Simulation summary

SrMnSn3 in Pm-3m, No. 221 by DFT-PBEsol (remark: not the ground state) => density of states within about 0.4 eV of the Fermi level 0.850 states/eV per atom, shear modulus (Hill average) 17.82 GPa, Young's modulus (Hill average) 47.87 GPa, highest zone-centre vibration of the computed cell 278.8 cm⁻¹, largest spin moment on one atom 2.330 μB, Poisson's ratio (Hill average) 0.343
Ba2AgIn2O6 in C2/m, No. 12 by DFT-r2SCAN => density of states within about 0.4 eV of the Fermi level 0.211 states/eV per atom
VMoB3 in Amm2, No. 38, Amm2 configuration, 56% heteroatomic pairs by DFT-r2SCAN => density of states within about 0.4 eV of the Fermi level 0.372 states/eV per atom, energy relative to the C2/m order -5.887 meV/atom
Fe2PdPtTe8 in C2/m, No. 12, under biaxial strain of +2% in the (001) plane, other dimensions fixed by DFT-r2SCAN (remark: doubtful: the cells may be in different spin or electronic states, so their differences needn't come from the stated change) => density of states within about 0.4 eV of the Fermi level 0.562 states/eV per atom, spin polarisation near the Fermi level -9.39 %, largest spin moment on one atom 2.461 μB, energy relative to the unstrained cell 0.568 meV/atom, mean in-plane stress, positive in tension 0.941 GPa
Ru5NiAl6 in Cmmm, No. 65 by DFT-PBEsol => density of states within about 0.4 eV of the Fermi level 0.612 states/eV per atom
IrCu11 in P-62m, No. 189 by DFT-r2SCAN => density of states within about 0.4 eV of the Fermi level 0.402 states/eV per atom
V6TeSe in P3, No. 143, pressure: 3 GPa by SCAN => density of states within about 0.4 eV of the Fermi level 0.586 states/eV per atom
TaAg6Al5 in Cmmm, on the lattice of TaRu6Al5 by DFT-HSE06 => density of states within about 0.4 eV of the Fermi level 0.292 states/eV per atom
AgSbH6 in P4/mmm, No. 123, P4/mmm configuration, 33% heteroatomic pairs by DFT-PBEsol => density of states within about 0.4 eV of the Fermi level 0.145 states/eV per atom, energy relative to the Fm-3m order 68.21 meV/atom
IrCo2Ni2Si10 in R3m, No. 160 by DFT (LDA) => density of states within about 0.4 eV of the Fermi level 0.223 states/eV per atom
Pd4Ni in R-3m, No. 166, magnetic moments reversed on every other (11-20) plane by DFT-r2SCAN => density of states within about 0.4 eV of the Fermi level 1.180 states/eV per atom, largest spin moment on one atom 1.108 μB, energy relative to the ferromagnetic start 111.4 meV per Ni atom
pyrite-type LiO2, pressure: 2.5 GPa by DFT-PBEsol => density of states within about 0.4 eV of the Fermi level 1.160 states/eV per atom